First-principles data

* wurtzite-stannite Cu₂GeHgS₄, bromine dopant on a sulfur site (Br_S) (site 2 of 3), site fraction 1/16: HSE (remark: doubtful) calculated widest gap in the density of states around EF 0.730 eV; vs expt.: undoped Cu2GeHgS4 (high-temperature orthorhombic, Pmn21): band gap 1.6 eV
* La4Cu4O4SSe3 (space group P4mm): HSEsol+SOC calculated widest gap in the density of states around EF 2.639 eV, calculated energy gap between occupied and unoccupied states 2.639 eV